formula & space group & theory & remark & enthalpy of formation [eV atom⁻¹] & experiment \\
\hline
Cd$_{3}$SSe$_{2}$ & P3m1, no. 156 & PBEsol & - & -0.58 & - \\
Au$_{4}$InBi & P-6m2, no. 187 & SCAN & doubtful: it includes the strain energy of another functional's geometry & 0.06 & - \\
chalcopyrite LiInSe2 & I-42d & PBE & - & -0.88 & - \\
As$_{4}$SeS & P-3m1, no. 164 & MACE-MPA-0 (machine-learned potential) & doubtful: it includes the strain energy of another functional's geometry & 0.00 & - \\
GaY5N6 & Amm2 & PET-MAD-S 1.6 (machine-learned potential) & - & -1.57 & - \\
Sc$_{3}$Ga$_{2}$N$_{5}$ & I4/mmm, no. 139 & r2SCAN & doubtful: it includes the strain energy of another functional's geometry & -1.39 & - \\
TiMoN$_{2}$ & P-6m2, no. 187 & PET-OMat-S (machine-learned potential) & - & -1.02 & - \\
EuLuCl6 & P-6 & PBEsol & - & -2.13 & - \\
YAlO$_{3}$ & R-3c, no. 167 & PW91 & - & -3.43 & YAlO3 (perovskite, Pnma): formation enthalpy -3.7589 eV/atom (298 K) \\
WTiO$_{4}$ & Cmmm, no. 65 & PBE & doubtful: it includes the strain energy of another functional's geometry & -2.39 & - \\
CdPbTe$_{2}$ & P-4m2, no. 115 & PBE & - & -0.31 & - \\
Mg6S5Se & P3m1 & LDA & - & -1.47 & - \\
Sm$_{2}$FeAl$_{6}$P$_{4}$ & R-3m, no. 166 & PBE & - & -0.57 & - \\
Ni$_{4}$B$_{3}$ & C2/c, no. 15 & SevenNet-0 (machine-learned potential) & - & -0.30 & Ni4B3 (orthorhombic, Pnma): formation enthalpy -179.1 kJ/mol, or -0.2652 eV/atom (298 K) \\
Mn2PCl & P3m1 & PET-OMat-S (machine-learned potential) & not the ground state; doubtful: it relaxed to a cell whose proportions differ from the given one's by over 8% & -0.20 & - \\
MgZnSi4O10 & Amm2 & PBE & - & -2.37 & - \\